First-principles data

crystal; case; method; remark; result
clean wurtzite ZnO(10-10); "C atom (in C5H7O2; bonded to O and 2 C; one of 2 alike) of reacted acetylacetone (enol) (split into C5H7O2 (on Zn) and H (on O)), coverage 0.75 × 10¹⁴ cm⁻²"; r2SCAN ΔSCF on r2SCAN+rVV10 geometries; "not checked against measurements; other products may be lower"; initial-state part of the C 1s shift (relative to C bonded to O and 2 C in gaseous Hacac, C-O 1.25 Å, C-C 1.43 to 1.50 Å) 0.70 eV
uncovered (111) face of copper; C atom (bonded to 3 H and Al) of intact adsorbed AlMe, coverage 1.14 × 10¹⁴ cm⁻²; r2SCAN ΔSCF on r2SCAN+rVV10 geometries; not checked against measurements; initial-state part of the C 1s shift (relative to C bonded to 3 H and Al in gaseous AlMe, after adding the adsorbate-free surface's work function) 1.08 eV
4H-SiC; Ti-C pair (Ti_Si–C_i), 4H polytype, charge 0, on the Si site with 4 C at 1.88 to 1.89 Å and the C site with 4 Si at 1.89 Å, atom: C with 1 C at 1.34 Å, 1 Si at 1.73 Å and 1 Ti at 2.01 Å, part of the defect; r2SCAN ΔSCF; such values missed their lab check; initial-state part of the C 1s shift (relative to the mean over C's sites in the perfect crystal) 0.80 eV
uncovered (110) face of tungsten; C atom (bonded to 3 C and Ru) of intact adsorbed (2,4-dimethylpentadienyl)(ethylcyclopentadienyl)ruthenium, coverage 0.88 × 10¹⁴ cm⁻²; r2SCAN ΔSCF on r2SCAN+rVV10 geometries; "not checked against measurements; partly dissociated, with a bond stretched by over 18%"; initial-state part of the C 1s shift (relative to C bonded to 3 C and Ru in gaseous Ru(EtCp)(dmpd), 1.42, 1.43, 1.50 and 2.23 Å from its heavy neighbours, after adding the adsorbate-free surface's work function) 1.84 eV
pristine (-111) facet of m-ZrO2; "C atom (in CF; bonded to F, and to O and Zr of the surface) of reacted CF2 (split into CF (on O and Zr) and F (on Zr)), coverage 0.75 × 10¹⁴ cm⁻²"; r2SCAN ΔSCF on r2SCAN+rVV10 geometries; "not checked against measurements; other products may be lower"; initial-state part of the C 1s shift (relative to C bonded to 2 F in gaseous CF2) -1.57 eV
clean (100) surface of TiN; "C atom (bonded to 3 H and N; one of 6 alike) of intact adsorbed HfCp(NMe2)3, coverage 0.86 × 10¹⁴ cm⁻²"; r2SCAN ΔSCF on r2SCAN+rVV10 geometries; not checked against measurements; initial-state part of the C 1s shift (relative to C bonded to 3 H and N in gaseous HfCp(NMe2)3, after adding the adsorbate-free surface's work function) 0.56 eV
bare β-Si3N4 (10-10) surface; "C atom (in C6H6N; bonded to H and 2 C, and to Si of the surface) of reacted aniline (split into C6H6N (on Si) and H (on N)), coverage 0.76 × 10¹⁴ cm⁻²"; r2SCAN ΔSCF on r2SCAN+rVV10 geometries; "not checked against measurements; other products may be lower"; initial-state part of the C 1s shift (relative to C bonded to H and 2 C in gaseous aniline, C-C 1.39 to 1.40 Å) 2.77 eV
uncovered (111) face of aluminum; "C atom (bonded to 3 H and Si; one of 2 alike) of intact adsorbed SiMe2(NMe2)2, coverage 0.91 × 10¹⁴ cm⁻²"; r2SCAN ΔSCF on r2SCAN+rVV10 geometries; not checked against measurements; initial-state part of the C 1s shift (relative to C bonded to 3 H and Si in gaseous SiMe2(NMe2)2, after adding the adsorbate-free surface's work function) 1.35 eV
corundum (Al2O3); C-Si pair (C_Al–Si_Al), charge 0, atom: C with 3 O at 1.50 Å and 1 Al at 2.10 Å, part of the defect; r2SCAN ΔSCF; such values missed their lab check; initial-state part of the C 1s shift (relative to C on Al's site at charge +1) -4.32 eV
bare β-Ga2O3 (010) surface; C atom (bonded to O and Mo, and to O of the surface) of intact adsorbed Mo(CO)6, coverage 0.73 × 10¹⁴ cm⁻²; r2SCAN ΔSCF on r2SCAN+rVV10 geometries; "not checked against measurements; the surface is metastable, as it has a lower form"; initial-state part of the C 1s shift (relative to C bonded to O and Mo in gaseous hexacarbonylmolybdenum) 1.89 eV
Ir(111) surface with a 1/4 ML (2×2) oxygen overlayer in fcc hollow sites; C atom (bonded to 3 H and C) of intact adsorbed (1,5-cyclooctadiene)(ethylcyclopentadienyl)iridium, coverage 0.98 × 10¹⁴ cm⁻²; r2SCAN ΔSCF on r2SCAN+rVV10 geometries; not checked against measurements; initial-state part of the C 1s shift (relative to C bonded to 3 H and C in gaseous Ir(EtCp)(cod), after adding the adsorbate-free surface's work function) 1.63 eV
bare cubic TaN(100), distorted; C atom (bonded to 2 H, C and Al) of intact adsorbed AlEt3, coverage 0.65 per nm²; r2SCAN ΔSCF on r2SCAN+rVV10 geometries; "not checked against measurements; the thin slab distorts; the surface is metastable, as it has a lower form; the slab is probably too thin, so it may be 0.4 eV off"; initial-state part of the C 1s shift (relative to C bonded to 2 H, C and Al in gaseous AlEt3, after adding the adsorbate-free surface's work function) -0.02 eV
hydroxylated hexagonal La2O3(0001), with 10.0 OH per nm²; "C atom (in C4H10AlO; bonded to 3 H and Al) of the adsorbed product of the step O-H* + AlMe2(OiPr) → O-AlMe(OiPr)* + CH4, coverage 0.83 per nm²"; r2SCAN ΔSCF on r2SCAN+rVV10 geometries; "not checked against measurements; one of several forms of this termination; the surface is metastable, as it has a lower form; the product may have lower forms"; initial-state part of the C 1s shift (relative to C bonded to 3 H and Al in gaseous AlMe2(OiPr)) -0.93 eV